When a (11-20)-oriented slab of K₂PtC₂ (about 10 Å thick (on the ordered crystal's own axes)) is calculated with DFT-LDA, the ionisation energy is 2.62 eV. When a trigonal GaAl₂SbAs₂(11-20) slab (#156) (4.2 Å film) is calculated with PET-MAD-S 1.6 (machine-learned potential), the surface energy per unit area is 0.55 J m-2. When orthorhombic TiVSi₄ (#22) is calculated with DFT (PBE), the electronic DOS in a window of about ±0.2 eV centered on the Fermi energy is 0.338 states/eV per atom. We ran revPBE on a trigonal Ta₂VC₃(10-10) slab (#164) (8.1 Å film) (remark: doubtful: it includes the strain energy of another functional's geometry) and found that its surface energy per unit area is 3.19 J m-2.